| formula | symmetry | system | functional | remark | result |
|---|---|---|---|---|---|
| Ti2Mo2C3N | R-3m | - | WC | - | density of states within about 0.2 eV of the Fermi level 0.329 states/eV per atom |
| L12 Ni3Si | - | (110) biaxial strain, ε = +2% | DFT-HSE06 | - | density of states within about 0.2 eV of the Fermi level 0.327 states/eV per atom; mean Fermi velocity 1.966 10⁵ m/s; energy relative to the unstrained cell 11.06 meV/atom; mean in-plane stress, positive in tension 8.203 GPa |
| BaPd2Sb2 | I4/mmm | - | DFT (LDA) | - | density of states within about 0.2 eV of the Fermi level 0.397 states/eV per atom |
| InB4NP4 | R3m | on the lattice of GaB4NP4 | SCAN+rVV10 | - | density of states within about 0.2 eV of the Fermi level 0.220 states/eV per atom |
| SrCaCo4C4 | I422 | at the lattice parameters of SrCaCo4N4 | DFT-r2SCAN | - | density of states within about 0.2 eV of the Fermi level 0.489 states/eV per atom |
| Ta5Nb | P-3m1 | under uniaxial strain of +1.5% in the [0001] direction | DFT-HSE06 | - | density of states within about 0.2 eV of the Fermi level 1.058 states/eV per atom |
| InSb | P63/mmc | - | HSE12s | - | density of states within about 0.2 eV of the Fermi level 0.434 states/eV per atom; mean Fermi velocity 9.513 10⁵ m/s |
| Co2Al3 | I4/mmm | at a pressure of 1.5 GPa | DFT (LDA) | - | density of states within about 0.2 eV of the Fermi level 0.644 states/eV per atom; spin polarisation near the Fermi level -12.49 %; largest spin moment on one atom 0.266 μB |
| 1T-NbS2 | - | - | DFT (LDA) | - | density of states within about 0.2 eV of the Fermi level 0.610 states/eV per atom; mean Fermi velocity 4.426 10⁵ m/s |
| hcp Cd | - | at a pressure of 4.5 GPa | DFT-PBEsol | - | density of states within about 0.2 eV of the Fermi level 0.240 states/eV per atom |
| LaIr2GaSi | I4mm | - | DFT-PBEsol | - | density of states within about 0.2 eV of the Fermi level 0.434 states/eV per atom; shear modulus (Hill average) 86.58 GPa; Young's modulus (Hill average) 217.7 GPa; elastic constant C11 266.7 GPa; elastic constant C12 112.2 GPa; elastic constant C13 95.29 GPa |
| Ag3Cu3Al | R3m | - | DFT-r2SCAN | - | density of states within about 0.2 eV of the Fermi level 0.258 states/eV per atom |
| Pd3Ni7 | C2/m | - | DFT-PBEsol | - | density of states within about 0.2 eV of the Fermi level 1.628 states/eV per atom; spin polarisation near the Fermi level -78.43 %; largest spin moment on one atom 0.751 μB |
| LaTiO3 | P63/mmc | - | DFT-PBEsol | doubtful | density of states within about 0.2 eV of the Fermi level 0.422 states/eV per atom |
| Cu2MnGa | Fm-3m | - | rVV10 | - | density of states within about 0.2 eV of the Fermi level 0.348 states/eV per atom; mean Fermi velocity 7.284 10⁵ m/s; spin polarisation near the Fermi level -0.82 %; largest spin moment on one atom 3.461 μB |
| KSnS2 | R-3m | - | DFT-r2SCAN | - | density of states within about 0.2 eV of the Fermi level 0.821 states/eV per atom; mean Fermi velocity 2.257 10⁵ m/s; shear modulus (Hill average) 16.05 GPa; Young's modulus (Hill average) 42.49 GPa; elastic constant C11 56.61 GPa; elastic constant C12 28.60 GPa |